First-principles data

Calculations on Ni₆GaAs (P4/mmm) with r2SCAN meta-GGA yield an ε_2^inter(0.5 eV) of 43, an ε_2^inter(0.75 eV) of 44, an ε_2^inter(1 eV) of 77, an ε_2^inter(1.25 eV) of 68, an ε_2^inter(1.5 eV) of 57 and an ε_2^inter(2 eV) of 25.
Calculations on HfCu2Zn2 (Pmmn) with r2SCAN meta-GGA yield a real part of the dielectric function at 633 nm of -7.5 and an absorptive part ε_2 of the complex permittivity for 633 nm light of 12.
With r2SCAN+rVV10, we obtain for NaInHfCl₆ (P3̄1c) an E_f of -1.92 eV per atom.
With r2SCAN meta-GGA, we obtain for La2ON (R-3m) a La 5d projected DOS at the Fermi level (states/eV per La atom) of 0.46, a La 4f projected DOS at the Fermi level (states/eV per La atom) of 0.084, an O 2p projected DOS at the Fermi level (states/eV per O atom) of 0.039 and a N 2p projected DOS at the Fermi level (states/eV per N atom) of 0.043.
With r2SCAN+U, we obtain for Y2MnF8 (C2/m) a stiffness matrix element C46 of 9.5 GPa.
Calculations on La₃Cu₄Al₂ (C2/m) with r2SCAN meta-GGA yield a La 5d projected DOS at the Fermi level (states/eV per La atom) of 1.25, a La 4f projected DOS at the Fermi level (states/eV per La atom) of 0.11, a Cu 3d projected DOS at the Fermi level (states/eV per Cu atom) of 0.11 and an Al 3p projected DOS at the Fermi level (states/eV per Al atom) of 0.67.
Calculations on 2H-AgInO2 (P63/mmc) with r2SCAN meta-GGA yield a number of 4d electrons per silver atom in filled states of 9.7, a VBM-referenced center of mass of the occupied Ag 4d partial DOS of -2.72 eV, a number of 5s electrons per indium atom in filled states of 0.5, a VBM-referenced center of mass of the occupied In 5s partial DOS of -5.51 eV, a number of 5p electrons per indium atom in filled states of 0.7 and a VBM-referenced center of mass of the occupied In 5p partial DOS of -3.78 eV.
Calculations on Ba₂YWO₆ (R3̄m) with HSE06 hybrid DFT yield a calculated VBM–CBM gap of 0.78 eV.